First-principles data

PBE gives Be3ZnS2Se2 (space group R3m) a m_e* of 0.36 m0.
WC predicts that Ba2ZrPbO6 (space group P4/mmm) has a m_e* of 0.28 m0.